the third transition state in the aqueous cleavage of the Zr-O bond of Zr(OH)F2-OZr(OH)3 (a cluster model of ZrO2) by HF with H3O⁺, 3 further explicit waters, etchant at 1 mol/L, its parts already together, a path on which the metal first binds the new group; at this point: Zr-O breaks by ωB97M-V/SMD//B3LYP-D4 -> Wiberg index of the scissile Zr–O bond to the leaving group 0.09, q_IAO(central Zr) 1.89 e, leaving O atom charge (IAO) -0.80 e